Crystal, Symmetry, System, Functional, Result
orthorhombic TiVO4, Cmmm, under biaxial strain of +1% in the (010) plane, DFT-PBEsol, distance from Ti to its farthest first-shell neighbor 1.992 angstrom; ε⊥ (normal to the (010) plane) -0.373 %
ZrTiSi2, Pmn21, -1.5% uniaxial strain along [100], DFT-PBE, distance from Ti to its farthest first-shell neighbor 2.799 angstrom; average lateral strain 0.457 %
orthorhombic Pb2SnTiO6, Pmm2, under biaxial strain of -1.6% in the (001) plane, DFT-PBE, distance from Ti to its farthest first-shell neighbor 1.742 angstrom; ε⊥ (normal to the (001) plane) 2.874 %
WTiO4, Pmn21, -, DFT (r2SCAN), distance from Ti to its farthest first-shell neighbor 2.052 angstrom
orthorhombic ZrTi3Si4, Pmmm, uniaxial strain ε = +1% along [100], DFT-PBEsol, distance from Ti to its farthest first-shell neighbor 2.901 angstrom; average lateral strain -0.394 %
ZrTiO4, Cmmm, +1.5% uniaxial strain along [010], DFT-PBEsol, distance from Ti to its farthest first-shell neighbor 1.999 angstrom; average lateral strain -0.148 %
TiReS2Se2, Pm, -1% biaxial strain in the (001) plane, PBE+D3(BJ), distance from Ti to its farthest first-shell neighbor 2.559 angstrom; ε⊥ (normal to the (001) plane) 0.681 %
orthorhombic Ti2SeS, Imm2, under biaxial strain of +1.5% in the (100) plane, DFT-PBE, distance from Ti to its farthest first-shell neighbor 2.598 angstrom; ε⊥ (normal to the (100) plane) -1.056 %
orthorhombic Zr3TiS8, Amm2, -, DFT-PBE, distance from Ti to its farthest first-shell neighbor 2.864 angstrom
orthorhombic HfTi3N2, Pmn21, under biaxial strain of -1.2% in the (001) plane, DFT (r2SCAN), distance from Ti to its farthest first-shell neighbor 2.108 angstrom; ε⊥ (normal to the (001) plane) 1.214 %
monoclinic CaTiCl5, C2/c, uniaxial strain ε = +0.75% along [001], DFT-PBEsol, distance from Ti to its farthest first-shell neighbor 2.426 angstrom; average lateral strain -0.197 %
Ti5SnN6, C2/m, +4.5% biaxial strain in the (001) plane, DFT-PBE, distance from Ti to its farthest first-shell neighbor 2.332 angstrom; ε⊥ (normal to the (001) plane) -3.267 %
orthorhombic ZrTiGe2, Pmma, under biaxial strain of +1% in the (001) plane, DFT-PBEsol, distance from Ti to its farthest first-shell neighbor 3.077 angstrom; ε⊥ (normal to the (001) plane) -1.483 %
monoclinic TiPdSi2, P21/m, under biaxial strain of -0.8% in the (100) plane, DFT-PBE, distance from Ti to its farthest first-shell neighbor 2.759 angstrom; ε⊥ (normal to the (100) plane) 0.889 %
monoclinic HfTiS4, P2/m, at p = 2 GPa, PBE+D3(BJ), distance from Ti to its farthest first-shell neighbor 2.427 angstrom; (V − V0)/V0 -4.507 %
TiSi2O6, C2, +0.5% biaxial strain in the (100) plane, DFT-PBEsol, distance from Ti to its farthest first-shell neighbor 1.806 angstrom; ε⊥ (normal to the (100) plane) -0.131 %
NbTi3O8, Immm, -1% biaxial strain in the (001) plane, DFT-PBEsol, distance from Ti to its farthest first-shell neighbor 1.993 angstrom; ε⊥ (normal to the (001) plane) 0.426 %
HfZr2TiN4, Pmm2, +3% biaxial strain in the (001) plane, DFT (r2SCAN), distance from Ti to its farthest first-shell neighbor 2.320 angstrom; ε⊥ (normal to the (001) plane) -1.874 %
orthorhombic TiNiSi, -, at p = 3 GPa, DFT-PBE, distance from Ti to its farthest first-shell neighbor 2.883 angstrom; (V − V0)/V0 -1.653 %
TiSiS2, Pmm2, +1.5% uniaxial strain along [100], PBE+D3(BJ), distance from Ti to its farthest first-shell neighbor 2.524 angstrom; average lateral strain -0.490 %
orthorhombic Ba3Ti2ZrO9, Cmmm, under biaxial strain of -0.8% in the (001) plane, DFT (r2SCAN), distance from Ti to its farthest first-shell neighbor 2.055 angstrom; ε⊥ (normal to the (001) plane) 0.528 %
orthorhombic TiGaSb, Fdd2, under biaxial strain of +2.4% in the (010) plane, DFT-PBEsol, distance from Ti to its farthest first-shell neighbor 3.491 angstrom; ε⊥ (normal to the (010) plane) -1.018 %
orthorhombic HfTiO4, Pmn21, under biaxial strain of +2.25% in the (001) plane, DFT-PBEsol, distance from Ti to its farthest first-shell neighbor 2.028 angstrom; ε⊥ (normal to the (001) plane) -3.570 %
FeB-type TiSi, Pnma, -2.4% uniaxial strain along [100], DFT (LDA), distance from Ti to its farthest first-shell neighbor 2.694 angstrom; average lateral strain 0.665 %